Calculated properties

| Crystal | Symmetry | System | Method | Volume per atom [Å³/atom] |
|---|---|---|---|---|
| Ga2In2PSb3 | #156 | +0.8% uniaxial deformation along [0001] | PBEsol | 29.4 |